First-principles data

| Formula | System | Method | Remark | Activation energy Ea measured from the adsorbed state [eV] | ΔETS (vs. separated reactants) [eV] | ΔE‡_rev (adsorbed products → TS) [eV] | Maximum rise in energy from any state to a later one on the full reaction and desorption profile [eV] |
|---|---|---|---|---|---|---|---|
| α-cristobalite SiO2(101) with 4.9 single silanols per nm² | reaction O-ZrCl(OH)2* + H2O → O-Zr(OH)3* + HCl (co-reactant's ligand exchange; following O-H* + ZrCl4 → O-ZrCl3* + HCl and then O-ZrCl3* + H2O → O-ZrCl2(OH)* + HCl and then O-ZrCl2(OH)* + H2O → O-ZrCl(OH)2* + HCl; the grafted Zr is bonded to one O and one OH of the surface), 1.63 nm² cell | r2SCAN+rVV10 | this method missed its lab check on barriers; the saddle may be that of another motion | 0.89 | 0.08 | 0.09 | 1.20 |